Computed values

## hexagonal WN (10-12)/rhombohedral RbErS2 (0001) interface
r2SCAN+rVV10 results
shortest interatomic distance across the interface: 3.48 Å
interface dipole Δ: 2.60 eV

## P4/mmm CoPt(001) on Fd-3m ZnRh2O4(100)
r2SCAN+rVV10 results
shortest interatomic distance across the interface: 1.84 Å
interface dipole Δ: -0.764 eV

## fcc Cu (110)/rhombohedral CaUO4 (10-11) interface
r2SCAN+rVV10 results
shortest interatomic distance across the interface: 1.91 Å
interface dipole Δ: 0.760 eV

## bcc Ta (110)/tetragonal MgF2 (110) interface
r2SCAN+rVV10 results
shortest interatomic distance across the interface: 2.22 Å
interface dipole Δ: 0.608 eV

## Pm-3m Ti3AlN(100) on F-43m AlSb(100)
r2SCAN+rVV10 results
shortest interatomic distance across the interface: 2.58 Å
interface dipole Δ: -0.482 eV

## TaN (11-20) [P-6m2]/chalcopyrite AgAlTe2 (101) interface
r2SCAN+rVV10 results
shortest interatomic distance across the interface: 1.90 Å
interface dipole Δ: -0.0370 eV

## cubic CoAl (110)/spinel Mg2GeO4 (110) interface
r2SCAN+rVV10 results
shortest interatomic distance across the interface: 1.98 Å
interface dipole Δ: -0.00334 eV

## Fm-3m Pt(111) on Ima2 Ca2Ga2O5(010)
r2SCAN+rVV10 results
shortest interatomic distance across the interface: 1.96 Å
interface dipole Δ: 0.769 eV

## hexagonal AuSn (0001)/rhombohedral KPrO2 (0001) interface
r2SCAN+rVV10 results
shortest interatomic distance across the interface: 3.28 Å
interface dipole Δ: 2.70 eV

## cubic ScSb (100)/rhombohedral CuFeO2 (01-12) interface
r2SCAN+rVV10 results
shortest interatomic distance across the interface: 2.04 Å
interface dipole Δ: -0.494 eV

## orthorhombic CoGe2 (111)/hexagonal AlN (10-10) interface, coincidence cell 4
r2SCAN+rVV10 results
shortest interatomic distance across the interface: 1.84 Å
interface dipole Δ: 1.36 eV

## P63/mmc Ti(0001) on P63/mmc AgAlO2(11-20)
r2SCAN+rVV10 results
shortest interatomic distance across the interface: 1.92 Å
interface dipole Δ: 0.921 eV